{"formula": "hexagonal LaH3O3", "case": "neutral native H interstitial (H(i)), 28 atoms per supercell", "xc": "r²SCAN", "total spin moment ms of the cell [Bohr magnetons]": 1, "largest on-site spin moment [Bohr magnetons]": 0.032}
{"formula": "Ag3CrSe4", "sg": "P-43m, no. 215", "case": "Zn dopant on an Ag site (Zn(Ag)), substituted fraction x = 1/12", "xc": "HSE06", "total spin moment ms of the cell [Bohr magnetons]": 5.39, "largest on-site spin moment [Bohr magnetons]": 2.613}
{"formula": "Zn3SiGe2C3S3", "sg": "P31m, no. 157", "xc": "LDA", "atomic volume [Å3/atom]": 14.2}
{"formula": "Sc6S5", "sg": "C2/m, no. 12", "xc": "PBEsol", "K0 [GPa]": 97}